At the rev-vdW-DF2 level, Ni(cyclo[CCHCHCHCH]) adsorbed on Al/Ni-terminated NiAl(110) shows a nearest-neighbor distance from adsorbate Ni to surface Ni of 2.33 Å, a minimum adsorbate–surface Ni–Al distance of 2.42 Å, a minimum adsorbate–surface C–Al distance of 2.05 Å, a longest Ni-C bond length in the adsorbate of 2.17 Å and a max. C-C bond length (adsorbate) of 1.46 Å.